Simulation summary

Task: estimate the GGA-PBEsol result for CsRb<sub>2</sub>Cl<sub>3</sub> in P-3m1.
Answer: electron band mass 0.35 m₀

Q: What does GGA-PBEsol give for NaSbF6 in Fm-3m (at 3 GPa)?
A: The electron band mass is 0.87 m₀.